With r²SCAN+rVV10, we obtain for polar orthorhombic (Pca21) ZrO2 with Sc on 6.25% of the cation sites and Mo on 3.12% of the cation sites (stress-free, one quasi-random Zr29Sc2MoO64 cell) an average length of bonds to Sc of 2.150 Å.